DFT results

## rhombohedral MoS₂, substitutional Zr impurity at the Mo site (ZrMo)
DD-RSH-CAM results
remark: a further charge may be stable
upper limit of the stable charge-state range: 0.00 e
lowest stable charge state q: -2 e

## ordered Ga₀.₁₂₅Al₀.₈₇₅N in No. 8, substitutional Zn impurity at the Ga site (ZnGa), atomically ordered alloy
DD-RSH-CAM results
remark: a lower state may be missing; a further charge may be stable; this method missed its lab check
upper limit of the stable charge-state range: 1 e
lowest stable charge state q: -1 e

## wurtzite ZnO in P63mc, Ce on Zn's site
r²SCAN with HSE06 band edges results
remark: a further charge may be stable; not checked against measurements
upper limit of the stable charge-state range: 2 e
lowest stable charge state q: 0.00 e

## c-BN, substitutional Hf impurity at the B site (HfB)
DFT-HSE06 results
remark: a further charge may be stable; this method missed its lab check
upper limit of the stable charge-state range: 1 e
lowest stable charge state q: 0.00 e

## anatase (TiO₂), substitutional Fe impurity at the Ti site (FeTi)
DD-RSH-CAM results
remark: a charge may not be stable; this method missed its lab check
upper limit of the stable charge-state range: 2 e
lowest stable charge state q: -2 e

## 4H-SiC, interstitial Ar atom (Arᵢ)
DFT-HSE06 results
remark: the carriers may be the host's own; a lower state may be missing; this method missed its lab check
upper limit of the stable charge-state range: 2 e
lowest stable charge state q: 0.00 e

## ordered Hf₀.₅Zr₀.₅O₂ in No. 4, substitutional W impurity at the Hf site (WHf), atomically ordered alloy
DD-RSH-CAM results
remark: a further charge may be stable
upper limit of the stable charge-state range: 2 e
lowest stable charge state q: -4 e

## antimonselite (Sb₂Se₃), substitutional C impurity at the Sb site (CSb), Wyckoff position 4c, coordinated by 5 Se at an average distance of 2.84 Å
DFT-HSE06 results
remark: not checked against measurements
upper limit of the stable charge-state range: 1 e
lowest stable charge state q: -1 e